Simulation summary

When Sc$_{4}$P$_{3}$Se in Pm-3m, No. 221 is calculated with DFT-PBEsol, the enthalpy of formation is -1.64 eV per atom.